First-principles data

1. CoAuSe4 (P2_1/c), biaxial ε∥ = -1%, (001) plane: PET-MAD-S 1.6 (machine-learned potential) atomic volume 19.3 Å³/atom
2. MoCrO6 (Amm2), biaxial ε∥ = +2.4%, (001) plane: DFT (PBEsol) atomic volume 14.0 Å³/atom
3. WTiO4 (Cmmm), biaxial ε∥ = -1.5%, (100) plane: PET-OMAD-S (machine-learned potential) atomic volume 10.5 Å³/atom
4. TlGaSeTe (P4mm), pressure: 4 GPa: DFT (PBEsol) atomic volume 22.9 Å³/atom